Simulation summary

At the rev-vdW-DF2 level, ordered Ta₁.₅Nb₀.₅Ru in Amm2 (remark: doubtful: it includes the strain energy of another functional's geometry) shows a mixing enthalpy with respect to I4/mmm Ta₂Ru and I4/mmm Nb₂Ru of -2.158 meV/atom.